Computed values

Ru(0001) (clean surface), (cyclopentadienyl)tris(dimethylamido)hafnium adsorbed on a full inhibitor layer of benzenethiol (bound by PhSH → C6H5* + S* + ½ H2; 1.9 per nm²), 1.57 nm² surface unit cell | transition-state theory on optB88-vdW//r2SCAN+rVV10 (remark: not checked against measurements; with estimated vibrations) | activation energy of non-dissociative desorption at 250 °C (Arrhenius) 0.95 eV | log10 of the rate coefficient for molecular desorption in s⁻¹ at 150 °C 7.7 | log10 of the rate coefficient for molecular desorption in s⁻¹ at 250 °C 9.9 | log10 of the rate coefficient for molecular desorption in s⁻¹ at 350 °C 11.4
amorphous Al2O3 with 7.2 OH per nm², methylsilane adsorbed, 1.11 nm² cell | transition-state theory on optB88-vdW//r2SCAN+rVV10 (remark: not checked against measurements; includes a surface proton's move; one patch of a glass that a learned potential made; the slab has a lower form) | activation energy of non-dissociative desorption at 250 °C (Arrhenius) 0.46 eV | log10 of the rate coefficient for molecular desorption in s⁻¹ at 150 °C 10.2 | log10 of the rate coefficient for molecular desorption in s⁻¹ at 250 °C 11.2 | log10 of the rate coefficient for molecular desorption in s⁻¹ at 350 °C 11.9 | log10 of the rate coefficient for molecular desorption in s⁻¹ at 450 °C 12.4
amorphous HfO2 with 6.7 OH per nm², trimethylgallium adsorbed, 1.19 nm² cell | transition-state theory on optB88-vdW//r2SCAN+rVV10 (remark: not checked against measurements; one patch of a glass that a learned potential made) | activation energy of non-dissociative desorption at 250 °C (Arrhenius) 0.94 eV | log10 of the rate coefficient for molecular desorption in s⁻¹ at 150 °C 6.8 | log10 of the rate coefficient for molecular desorption in s⁻¹ at 250 °C 9.0 | log10 of the rate coefficient for molecular desorption in s⁻¹ at 350 °C 10.4 | log10 of the rate coefficient for molecular desorption in s⁻¹ at 450 °C 11.4
amorphous SiO2 with 4.1 OH per nm², bis(ethylcyclopentadienyl)ruthenium adsorbed on a full inhibitor layer of butyltrihydroxysilane (bound by Si(nBu)(OH)3 + H* → SiC4H11O2* + H2O; 2.8 per nm²), 1.45 nm² cell | transition-state theory on ωB97M-V//r2SCAN+rVV10 (remark: not checked against measurements; one patch of a glass that a learned potential made; the slab has a lower form; with estimated vibrations) | activation energy of non-dissociative desorption at 250 °C (Arrhenius) 0.93 eV | log10 of the rate coefficient for molecular desorption in s⁻¹ at 150 °C 7.1 | log10 of the rate coefficient for molecular desorption in s⁻¹ at 250 °C 9.3 | log10 of the rate coefficient for molecular desorption in s⁻¹ at 350 °C 10.7
amorphous Si$_{3}$N$_{4}$ surface with 4.3 F atoms and 4.3 NH groups per nm², (dimethylamino)trimethylsilane adsorbed, 1.16 nm² surface unit cell | transition-state theory on optB88-vdW//r2SCAN+rVV10 (remark: not checked against measurements; one patch of a glass that a learned potential made; the slab has a lower form) | activation energy of non-dissociative desorption at 250 °C (Arrhenius) 0.80 eV | log10 of the rate coefficient for molecular desorption in s⁻¹ at 150 °C 8.5 | log10 of the rate coefficient for molecular desorption in s⁻¹ at 250 °C 10.4 | log10 of the rate coefficient for molecular desorption in s⁻¹ at 350 °C 11.6 | log10 of the rate coefficient for molecular desorption in s⁻¹ at 450 °C 12.4
TiN(100) (clean surface), W(CO)6 adsorbed, 1.16 nm² surface unit cell | transition-state theory on rev-vdW-DF2//r2SCAN+rVV10 (remark: not checked against measurements) | activation energy of non-dissociative desorption at 250 °C (Arrhenius) 1.09 eV | log10 of the rate coefficient for molecular desorption in s⁻¹ at 150 °C 6.4 | log10 of the rate coefficient for molecular desorption in s⁻¹ at 250 °C 8.9 | log10 of the rate coefficient for molecular desorption in s⁻¹ at 350 °C 10.6 | log10 of the rate coefficient for molecular desorption in s⁻¹ at 450 °C 11.8
W(110) (clean surface), Mo(CO)6 adsorbed, 1.13 nm² surface unit cell | transition-state theory on optB88-vdW//r2SCAN+rVV10 (remark: not checked against measurements; the adsorbed molecule has a nearly broken bond) | activation energy of non-dissociative desorption at 250 °C (Arrhenius) 4.46 eV | log10 of the rate coefficient for molecular desorption in s⁻¹ at 150 °C -33.3 | log10 of the rate coefficient for molecular desorption in s⁻¹ at 250 °C -23.1 | log10 of the rate coefficient for molecular desorption in s⁻¹ at 350 °C -16.2 | log10 of the rate coefficient for molecular desorption in s⁻¹ at 450 °C -11.3
Cu(111) (clean surface), RuO4 adsorbed on a full inhibitor layer of hexafluoroacetylacetone (enol) (bound by Hhfac → C5HO2F6* + ½ H2; 2.7 per nm²), 1.48 nm² surface unit cell | transition-state theory on rev-vdW-DF2//r2SCAN+rVV10 (remark: not checked against measurements; the inhibitors move aside, over an unknown barrier; with estimated vibrations) | activation energy of non-dissociative desorption at 250 °C (Arrhenius) 2.45 eV | log10 of the rate coefficient for molecular desorption in s⁻¹ at 150 °C -12.2 | log10 of the rate coefficient for molecular desorption in s⁻¹ at 250 °C -6.6 | log10 of the rate coefficient for molecular desorption in s⁻¹ at 350 °C -2.8